First-principles data

crystal & symmetry & system & theory & length of lattice vector a [Å] & lattice parameter c [Å] & mean dopant–neighbour distance over the 6 closest atoms [Å] & per-atom volume change ΔV/V$_0$ [%] \\
\hline
Br$_6$InSnV & #149 & $\mathrm{Hg_{In}}$, site fraction 1/6 & DFT-r2SCAN & 7.098 & 6.938 & 3.256 & -0.563 \\